First-principles data

[PET-OMat-S (machine-learned potential)] In4P3Sb (Cm): elastic Debye temperature = 254.6 K
[DFT-LDA] wurtzite gallium phosphide (P6_3mc): elastic Debye temperature = 437.0 K; vs observed: GaP (zincblende, F-43m): Debye temperature 456 K